orthorhombic ordered Sb2Se1.5S1.5(010) in Pmc21 was studied in the study of adsorption in HSE06 (starting from r2SCAN+rVV10's structures), where its adsorption energy E_ads of CO calculated with the HSE06 hybrid functional equals -0.05 eV.

Within r2SCAN, cubic Co24Ni5 intermetallic in I-43m is found to have a maximum local magnetic moment of 1.97 Bohr magnetons, a μ_0M_s of 1.74 T, an abs((N_↑ − N_↓)/(N_↑ + N_↓)) at EF of 76 % and a FM stabilisation energy against the most favourable competing order of 182 meV per magnetic atom.

Experimentally, CdS (F-43m) has a band gap of 2.42 eV (sphalerite, 298 K). cubic cadmium sulphide in F-43m was studied in HSE06, where its calculated band gap equals 2.11 eV.

Within r2SCAN+rVV10, a (010)-oriented surface of monoclinic sodium cadmium titanium selenide (Na2CdTiSe4) in Pc is found to have an IP of 5.54 eV.

Within r2SCAN, orthorhombic lanthanum tantalate is found to have a calculated band gap of 3.85 eV.

Within r2SCAN, orthorhombic LiSiB6 in Cmce is found to have a volume of 8.8 Å³ per atom.

Within r2SCAN, tetragonal Ra3Ge4Se in I4/mcm is found to have a crystallographic density Dx of 6.37 g/cm^3, a formation energy ΔEcp relative to the most competing phases of -18 meV per atom and a cohesive energy (E_coh) of 3.79 eV per atom.

Within r2SCAN+rVV10, Ba4La3H17 in R-3 is found to have a bulk modulus B of 40 GPa.